Computed values

| Compound | System | Theory | Result |
|---|---|---|---|
| CH2CCHC adsorbed on NiSi(111) exposing both Ni and Si atoms | - | rev-vdW-DF2 | minimum adsorbate–surface C–Si distance 1.85 Å; minimum adsorbate–surface C–Ni distance 2.09 Å; length of the longest C-C bond within the adsorbed species 1.53 Å; longest intra-adsorbate C-H bond length 1.10 Å |
| star-C4 adsorbed on Si-terminated C54-TiSi2(111) | star-C4: three bare carbon atoms around a fourth | rev-vdW-DF2 | minimum adsorbate–surface C–Si distance 1.85 Å; minimum adsorbate–surface C–Ti distance 2.03 Å; length of the longest C-C bond within the adsorbed species 1.46 Å |